[rMS-RPBEl] YNi4Zn8 (C2/m, no. 12), Pt dopant on a Ni site, on 1 of 8 sublattice sites (remark: doubtful: it includes the strain energy of another functional's geometry): ΔE_sub = -0.85 eV
[HSEsol] NbRh2Cu (P4/mmm, no. 123): N(E) within ~0.4 eV of EF = 0.208 states/eV per atom